{"compound": "Sc5TiN6", "space_group": "C2/m", "method": "r²SCANh", "total magnetic moment per atom [μB/atom]": 0.0}
{"compound": "Cu2SiTe3", "space_group": "Cc", "method": "the study of doping limits (r²SCAN, against HSE06's band edges)", "n-type doping limit below the conduction band minimum [eV]": 0.51, "p-type Fermi-level pinning energy above the valence-band maximum [eV]": -0.70}
{"compound": "FeB-type HfSi", "method": "r²SCAN+rVV10", "crystal density [g/cm^3]": 10.21, "signed distance to the hull of all other phases (positive above) [meV atom⁻¹]": -85, "cohesive energy of the solid [eV atom⁻¹]": 6.63, "electronic density of states at the Fermi level N(E_F) [per eV per atom]": 0.19, "experimental value": "density 10.28 g/cm³ (X-ray)"}
{"compound": "SrCo7Pd24", "space_group": "Pm-3m", "method": "DFT-r2SCAN", "remark": "the magnetic order is undecided", "maximum local magnetic moment [μB]": 2.36, "net magnetization [T]": 0.41, "abs((N_↑ − N_↓)/(N_↑ + N_↓)) at E_F [%]": 48, "energy gain of the FM state over the most stable alternative spin configuration [meV per magnetic atom]": -4}
{"compound": "SnTa2O6", "space_group": "C2/c", "method": "an optimally tuned hybrid with spin-orbit coupling", "calculated band gap [eV]": 3.8}
{"compound": "BaC4O4", "space_group": "I4/mcm", "method": "DFT-r2SCAN", "crystal density [g/cm^3]": 3.29, "signed distance to the hull of all other phases (positive above) [meV atom⁻¹]": 320, "cohesive energy of the solid [eV atom⁻¹]": 6.14}
{"compound": "(1 1 0) Tl7AgTi8W8O40F8 surface", "space_group": "Cm", "method": "DFT-r2SCAN", "surface energy γ [J/m²]": 0.6}
{"compound": "(1 1 0) Sr2Ru3O8 surface", "space_group": "C2/m", "method": "DFT-r2SCAN", "surface energy γ [J/m²]": 1.0}
{"compound": "NaSrHg", "space_group": "I4/mmm", "method": "r²SCAN+rVV10", "crystal density [g/cm^3]": 5.33, "signed distance to the hull of all other phases (positive above) [meV atom⁻¹]": 43, "cohesive energy of the solid [eV atom⁻¹]": 1.62, "electronic density of states at the Fermi level N(E_F) [per eV per atom]": 0.44}
{"compound": "(0 1 1) ThWGe2 surface", "space_group": "Pnma", "method": "r²SCAN+rVV10", "E_vac − E_F [eV]": 3.3}
{"compound": "(1 0 0) KCuSn3 surface", "space_group": "I4mm", "method": "DFT-r2SCAN", "E_vac − E_F [eV]": 3.6}
{"compound": "BiCu3Se4", "space_group": "I-42m", "method": "r²SCAN+rVV10", "particle elongation (Gibbs–Wulff construction)": 1, "flatness of the Wulff construction": 1.052, "dominant facet family's share of the equilibrium crystal shape (ECS) area [%]": 59, "average surface energy γ_avg of the Wulff particle [J/m²]": 0.43, "5 nm particle formation energy [eV atom⁻¹]": -0.135, "Wulff crystal sphericity": 0.93}
{"compound": "ScFe4P2", "space_group": "P42/mnm", "method": "DFT-r2SCAN", "total magnetic moment per atom [μB/atom]": 1.4}
{"compound": "pyrochlore Cd2Ta2O7", "method": "G0W0@r²SCAN (with r²SCAN's spin-orbit coupling added)", "smallest direct bandgap in single-shot GW (G₀W₀) with spin–orbit effects [eV]": 4.21, "calculated difference between the direct and fundamental band gaps (G0W0+SOC) [eV]": 0.42}
{"compound": "Ca3SbBO3", "space_group": "P63/mmc", "method": "DFT-HSE06", "calculated minimum vertical gap between the valence and conduction bands [eV]": 3.23, "calculated E_g (with SOC) [eV]": 2.72}
{"compound": "Ca4Bi6O13", "space_group": "Amm2", "system": "fluorine in an interstitial position (F_i)", "method": "r²SCAN, against HSE06's band edges", "E_C − E_D [eV]": 1.94, "acceptor level above the VBM [eV]": 0.96, "depth ΔE of the deepest defect level from the closer of E_c and E_v [eV]": 0.96}
{"compound": "ZnP4", "space_group": "P41212", "method": "a learned potential, on slabs that it relaxed and DFT didn't", "average surface energy of the equilibrium crystal shape from slabs relaxed with a machine-learned potential rather than DFT [J/m²]": 0.85, "surface area share of the dominant form in the equilibrium morphology (slabs relaxed by ML potential, not DFT) [%]": 43, "flatness of the Wulff polyhedron based on surface slabs relaxed only with a machine-learned force field": 1, "elongation of the Wulff construction from slabs optimized with a machine learning interatomic potential but not with DFT": 1.03, "Wulff particle sphericity Ψ (surface slabs relaxed by a machine-learning force field, not DFT)": 0.96}
{"compound": "Cu8Hg4AuSi3Te8Se8", "space_group": "C2", "method": "r²SCAN+rVV10", "modulus of rigidity [GPa]": 18, "Young's modulus [GPa]": 49}
{"compound": "SrRh4As2", "space_group": "P42/mnm", "system": "interstitial He", "method": "DFT-r2SCAN", "binding energy for single-He insertion [eV]": -1.89, "volume change on inserting one He atom [Å^3]": 4.8, "net cell magnetic moment change ΔM for one added He atom [μB]": 0.00}
{"compound": "CaSc4O6", "space_group": "Cmcm", "method": "DFT-r2SCAN", "volume per atom [Å^3/atom]": 12}
{"compound": "Sr15Ge16IrO48", "space_group": "I-42m", "method": "DFT-r2SCAN", "remark": "the magnetic order is undecided", "total magnetic moment per atom [μB/atom]": 0.0}
{"compound": "GaGeO3", "space_group": "P-31m", "method": "r²SCAN, without spin-orbit coupling, over all directions", "electron effective mass [mₑ]": 0.30}
{"compound": "Co2Pd4As3", "space_group": "Amm2", "method": "DFT-r2SCAN", "total magnetic moment per atom [μB/atom]": 0.0}
{"compound": "Mn2Pd6Cu", "space_group": "Immm", "method": "DFT-r2SCAN", "formation energy per atom [eV atom⁻¹]": -0.3}